Computed values

HISS predicts that Cu2SnCl6 (R3) has a calculated smallest direct gap of 3.010 eV and a harmonic average of the effective mass of holes over crystal directions of 3.037 mₑ. hybrid DFT (HSE06) gives Ba₂O₆SrW (010) (C2/m, monoclinic) (12.0 Å film) a calculated smallest direct gap of 3.881 eV. rVV10 gives Br₂S₂Zr (P1̄, triclinic) a calculated smallest direct gap of 1.363 eV. DFT-PBEsol predicts that Au₂S₄SnSr (010) (I222, orthorhombic) (7.6 Å film) has a calculated smallest direct gap of 1.456 eV.